Simulation summary

crystal, space group, method, remark, result
MoReSe4, P-6m2, vdW-DF-cx, -, volume 20.0 Å³ per atom
Pb4GeSn3, P2, rVV10, -, DOS within ~0.2 eV of EF 0.243 states/eV per atom
WTeO6, P4/mbm, DFT-PBE, doubtful: it includes the strain energy of another functional's geometry, formation energy -1.19 eV/atom
GaAl2As3, P3m1, PBE+D3, -, volume 23.2 Å³ per atom